DFT results

MACE-MPA-0+D3(BJ) (machine-learned potential) run on MgPt3O8 (space group R-3m) finished: minimum optical phonon frequency ω_min at the Γ point (imaginary modes negative) = 99.78 cm-1
vdW-DF2 run on LaPdNiSb2 (space group P4/nmm), neutral Sb-on-Pd antisite, 30-atom cell, from the pure elements (remark: doubtful: it includes the strain energy of another functional's geometry) finished: ΔEf = 3.39 eV
TM run on HgZnSeTe (space group Pmn21), (100) surface, 8.5 Å film finished: VBM depth below vacuum = 5.28 eV
PBEsol run on Fe2Pt2PdNi2 (space group C2/m), (001) surface, 11.7 Å film finished: calculated band gap = 0.00 eV
r²SCAN run on LaCo2GeN (space group Cmcm) finished: N(E) within ~0.4 eV of EF = 0.639 states/eV per atom, spin polarization around the Fermi energy = -28.11 %, Voigt–Reuss–Hill shear modulus = 69.70 GPa, Hill Young's modulus EH = 178.9 GPa, highest spin moment of any atom = 1.216 μ_B, Poisson's ratio (Voigt–Reuss–Hill average) = 0.284
PET-OMAD-S+D3(BJ) (machine-learned potential) run on SrV2O6 (space group C2/m) finished: Voigt–Reuss–Hill shear modulus = 49.63 GPa, Hill Young's modulus EH = 125.8 GPa, Poisson's ratio (Voigt–Reuss–Hill average) = 0.268, longitudinal acoustic velocity (polycrystalline average) = 6.092 km/s, vt (polycrystal) = 3.431 km/s, ΘD (elastic) = 489.7 K
r²SCAN run on rhombohedral perovskite LaAlO3, substitutional palladium on the aluminum site, substitution level 1/8 finished: lattice constant a = 5.428 Å, c = 13.18 Å, average of the 6 shortest interatomic distances from the doping site = 2.052 Å, volume change per atom = 2.785 %
r²SCAN run on YAl3O6, (100)-cut slab, around 10 Å in thickness, indices relative to the ordered structure's axes, outermost Al exchanged for Lu finished: calculated band gap = 0.89 eV